Computed values

SnPb2SrTe3S [Pm, monoclinic], at the lattice parameters of CaPb2SnTe3S; HSE06; calculated band gap: 1.0 eV
PbCoIrMn [F-43m, cubic], at the lattice parameters of MnIrCoGe; TPSS; calculated band gap: 0.0 eV
Rh2CuNiAl2 [Cmcm]; r2SCAN; calculated band gap: 0.0 eV
BiAg3O4 [P1, triclinic]; PBEsol; calculated band gap: 0.0 eV
Ga4GeSb2Se [I-42m, tetragonal]; TPSS (remark: doubtful: the gap is so narrow that the bands may be crossed or inverted); calculated band gap: 0.0 eV
hexagonal Co3N, (10-10) biaxial strain, ε = -0.8%; HSEsol; calculated band gap: 0.0 eV
USn [R-3m]; r2SCAN; calculated band gap: 0.0 eV
Ga2Se2Te [I41md], +1.5% biaxial strain in the (001) plane, other dimensions held; HSE06; calculated band gap: 2.6 eV
IrF3 [R-3c, rhombohedral]; GW (G₀W₀@PBEsol); calculated band gap: 2.5 eV
Ca3Ga3Sn2VO14 [P321], on the lattice of Ca3Al3Sn2VO14; LDA+U; calculated band gap: 2.0 eV
PtMoO4 [P2/c], on the lattice of NiMoO4; r2SCAN; calculated band gap: 0.0 eV
RhAuSe2 [P6_3/mmc, hexagonal]; HSE06; calculated band gap: 0.9 eV